formula, space group, system, method, remark, result
amorphous In-Ga-Zn oxide (In:Ga:Zn = 3:1:2), -, "O atom (bonded to 2 In and 1 Zn; 2.79 Å from the defect) at an O vacancy holding one H (charge +1; as H on metal; the missing O was bonded to 1 In and 3 Zn; nearest metals Zn at 2.0 Å, In at 2.1 Å, Zn at 2.4 Å, Zn at 2.5 Å and Zn at 3.4 Å)", LAK on r2SCAN geometries, such values missed their lab check; a learned potential made the glass, quadrupole coupling C_Q of ¹⁷O 4.24 MHz
"W (110), bare", -, "methanesulfonic acid adsorbed, A = 1.13 nm² per cell", r2SCAN+rVV10, "a lower, reacted state exists", shortest distance from the molecule's O to the surface's W 2.15 Å; elongation of the molecule's most stretched O-H bond on adsorption 7 %; net Bader charge of the adsorbed molecule -0.16 e
Ti substituting for one Si atom at a depth of 4.4 Å in Co/Si-terminated CoSi(100), -, -, rev-vdW-DF2, -, height of Ti above the clean surface's top atoms -4.33 Å; displacement of Ti from the lattice site 0.09 Å; distance from Ti to the nearest Co 2.40 Å; distance from Ti to the nearest Si 2.70 Å; Bader charge of Ti 1.23 e; largest displacement of a host atom 0.18 Å
"GaN(0001), with H on three in four of the top Ga atoms", -, surface Ga atom (bonded to H and 3 N; level with the surface's top heavy atom; one of 9 alike), r2SCAN on r2SCAN+rVV10 geometries, the slab has an unscreened polarization field, "Bader charge of Ga (ground state) 1.44 e; Bader charge of Ga (with the core hole, counting its charge) 1.76 e"
bare α-Al2O3(0001), -, "N atom (bonded to 2 C and Hf) of intact adsorbed Hf(NEtMe)4, coverage 0.73 per nm²", r2SCAN ΔSCF on r2SCAN+rVV10 geometries, "its lab check passed, but had no case like this", "core-level N 1s binding energy (from the vacuum level of the adsorbate-free surface, calibrated to one measured line) 402.52 eV"
fluorinated wurtzite ZnO(10-10) with 11.9 F/nm², -, "reaction Zn* + F* + H2O(g) → Zn(OH)* + HF(g) at a top Zn atom (originally bonded to 4 F and 1 O), surface area of 1.34 nm² per cell", HSE06-D3(BJ)//r2SCAN+rVV10, "not checked against measurements; the surface is metastable, as it has a lower form", reaction energy of the ligand's uptake -0.02 eV
N dangling bond (backed by three Ga) near the interface of SiO2 on the polar faces of Al0.25Ga0.75N, -, "1.0 Å into the Al0.25Ga0.75N from interface 2, the N face, (000-1), of Al0.25Ga0.75N against SiO2, total charge 0, reaction: N• + H2 → N-H + H", LC-ωPBE + transition-state theory with a kT/h prefactor, one path at one site in one model; not checked against measurements, log10 of the zero-point-corrected forward rate per second (at 125 °C) 7.9; log10 of the zero-point-corrected forward rate per second (at 400 °C) 10.2; log10 of the zero-point-corrected reverse rate per second (at 125 °C) -1.1; log10 of the zero-point-corrected reverse rate per second (at 400 °C) 4.9
Si0.5Ge0.5(100)-2×1 capped with one H per dimer atom, -, "etch step (*Ge)(*GeH)(*Si)SiH + H(g) → (*Ge)(*Si)SiH2 + *GeH• (H• breaking the Si-Ge dimer bond, from the Si side), initial bond lengths at one Si site: Si–H 1.49 Å, Si–Si 2.36 Å, Si–Ge 2.40 and 2.45 Å, cell area 1.22 nm²", RPBE//r2SCAN+rVV10, not checked against measurements; one random arrangement of the alloy, reaction energy (from the separated reactants to the product) -1.32 eV
4H-carborundum, -, "point defect B(i), 4H polytype, charge 0, spin 1/2, about Cs symmetry, nucleus: Si with 3 C at 1.86 to 1.89 Å and 1 B at 1.90 Å, 2.57 Å from the atom with the most spin", HSE06, this charge is never the stable one, net spin on the atom (in its Voronoi cell) 0.068 electrons; net s spin on the atom (in its PAW sphere) 0.017 electrons; net p spin on the atom (in its PAW sphere) 0.036 electrons; net d spin on the atom (in its PAW sphere) 0.005 electrons
tungsten cluster (n = 4) on a bare TiC(100) substrate, -, adsorbed without reacting with the surface, PBEsol, the same calculation in r2SCAN+rVV10 missed its lab check, energy of the heaped or upright form less the flat-lying form 3.14 eV
SiMe3(OH) adsorbed on α-quartz SiO2(0001) with 9.7 geminal silanols per nm², -, "coverage 0.70 per nm², intact", r2SCAN+rVV10, -, "shortest hydrogen bond (O-H···O, from the surface's H to the acceptor) 1.55 Å; largest change in O-H bond length on adsorption 0.021 Å; largest change in Si-O bond length on adsorption 0.014 Å"
2H-phase WSe2 (P63/mmc) with 1% As-for-Se substitution (dopant concentration 3.2×10²⁰ cm⁻³), -, "bulk layered phase, periodic dopants (q = 0), cell fixed to the undoped r2SCAN+rVV10 lattice", r2SCAN on r2SCAN+rVV10 geometries, the same calculation in HSE06 missed its lab check, change from spin-orbit coupling in the optical effective mass (undoped host with as many holes in rigid bands) -13 %
MgO (magnesia), "Fm-3m, cubic", "point defect C(i), ground-state configuration along the migration path", r2SCAN, not checked against measurements, "isotropic principal value of the elastic dipole (positive if it expands the crystal) (charge +4, Fermi level at the valence band top) 27.7 eV"
native copper oxide modeled as Cu2O(100) with 5.6 bridging OH nm⁻², -, "reaction MoOCl4 → MoOCl3* + Cl*, lateral cell area 1.43 nm², under 10 Pa of gas", transition-state theory on optB88-vdW//r2SCAN+rVV10, "r2SCAN+rVV10 missed its lab check on sticking probabilities; a spin crossing wasn't calculated; an electron probably moves on adsorption; the product can fall back, so it assumes a further step that takes 1 s", "log10 of the net rate per site in s⁻¹, ignoring competing reactions (150 °C) -6.6; log10 of the net rate per site in s⁻¹, ignoring competing reactions (250 °C) -5.3; log10 of the net rate per site in s⁻¹, ignoring competing reactions (350 °C) -4.4; log10 of the net rate per site in s⁻¹, ignoring competing reactions (450 °C) -3.8"
"hydroxylated m-HfO2(-111) (2.3 terminal OH nm⁻², 2.3 bridging OH nm⁻²)", -, "reaction O-H* + Hf(NEt2)4 → O-Hf(NEt2)3* + HNEt2 (first ligand exchange), A = 1.31 nm² per surface cell", r2SCAN+rVV10, crowded by its periodic images, zero-point correction to the activation barrier (from the adsorbed state) -0.07 eV; zero-point correction to the transition-state energy (relative to the separated reactants) -0.08 eV
bare Cu(111), -, "C atom (bonded to 3 H and N; one of 2 alike) of intact adsorbed 1,3-dimethylimidazol-2-ylidene, coverage 1.14 per nm²", r2SCAN ΔSCF on r2SCAN+rVV10 geometries, not checked against measurements, "initial-state part of the C 1s shift (relative to C bonded to 3 H and N in gaseous IMe, after adding the adsorbate-free surface's work function) 1.78 eV"